formula, case, method, remark, isotropic ¹⁷⁷Hf hyperfine coupling a [MHz], axial ¹⁷⁷Hf hyperfine coupling b (A∥ = a + 2b) [MHz]
monoclinic HfO2, "Co_Hf, charge +2, spin 3/2, about C1 symmetry, nucleus: Hf with 7 O at 2.02 to 2.30 Å, 3.85 Å from the atom with the most spin", DD-PBE0 on HSE06 geometries, "hardly checked against measurements for such a metal; a lower, rearranged state exists; the ground state is unsure; the isotropic part lacks core polarization", -8.90, -0.34